Simulation summary

Rb2CaNpO6 in Fm-3m, 237Np Mössbauer spectrum | r²SCAN | Np Mössbauer isomer shift with respect to NpAl2: -90 mm/s | Np quadrupole coupling constant: 0.00 mm/s
neptunium tantalum oxide NpTaO6 in C2/m, monoclinic, 237Np Mössbauer spectrum | r²SCAN | Np Mössbauer isomer shift with respect to NpAl2: -84 mm/s | Np quadrupole coupling constant: 5.64 mm/s | V_zz at the Np nucleus: 2.88 ×10²¹ V/m² | EFG asymmetry parameter η at the Np site: 0.21
TlAgNpSe3 in Cmcm, 237Np Mössbauer spectrum | r2SCAN+rVV10 | Np Mössbauer isomer shift with respect to NpAl2: 3 mm/s
cesium rubidium neptunium sulfide CsRbNpS3 in C2/c, monoclinic, 237Np Mössbauer spectrum | r2SCAN+rVV10 | Np Mössbauer isomer shift with respect to NpAl2: -8 mm/s
cesium uranium neptunium sulfide Cs4U3NpS12 in Im-3m, cubic, 237Np Mössbauer spectrum | r2SCAN+rVV10 | Np Mössbauer isomer shift with respect to NpAl2: -5 mm/s
Na4NpSb3Te8 in R-3m, 237Np Mössbauer spectrum | r2SCAN+rVV10 | Np Mössbauer isomer shift with respect to NpAl2: 22 mm/s
Cs2NpCl4F2 in I4/mmm, tetragonal, 237Np Mössbauer spectrum | r²SCAN | Np Mössbauer isomer shift with respect to NpAl2: -7 mm/s
Tl3Np2PuSe6 in C2/m, 237Np Mössbauer spectrum | r2SCAN+rVV10 | Np Mössbauer isomer shift with respect to NpAl2: 21 mm/s
Ra2CdNpO6 in Fm-3m, 237Np Mössbauer spectrum | r²SCAN | Np Mössbauer isomer shift with respect to NpAl2: -62 mm/s
potassium strontium neptunium sulfide K3Sr2NpS6 in C2/m, monoclinic, 237Np Mössbauer spectrum | r2SCAN+rVV10 | Np Mössbauer isomer shift with respect to NpAl2: -20 mm/s
NpCm2N4 in Pbam, orthorhombic, 237Np Mössbauer spectrum | r²SCAN | Np Mössbauer isomer shift with respect to NpAl2: -46 mm/s
Rb4Np3PuSe8 in R-3m, 237Np Mössbauer spectrum | r2SCAN+rVV10 | Np Mössbauer isomer shift with respect to NpAl2: 24 mm/s
LaCdNpO6 in P-31c, 237Np Mössbauer spectrum | r²SCAN | Np Mössbauer isomer shift with respect to NpAl2: -83 mm/s | Np quadrupole coupling constant: -2.32 mm/s | V_zz at the Np nucleus: -1.19 ×10²¹ V/m² | EFG asymmetry parameter η at the Np site: 0.00
lithium lead neptunium selenide Li3Pb2NpSe6 in C2/m, monoclinic, 237Np Mössbauer spectrum | r2SCAN+rVV10 | Np Mössbauer isomer shift with respect to NpAl2: -3 mm/s
Tl2NpTe2O8 in P-1, 237Np Mössbauer spectrum | r²SCAN | Np Mössbauer isomer shift with respect to NpAl2: -52 mm/s
gold neptunium iodide AuNpI5 in C2/c, monoclinic, 237Np Mössbauer spectrum | r2SCAN+rVV10 | Np Mössbauer isomer shift with respect to NpAl2: 6 mm/s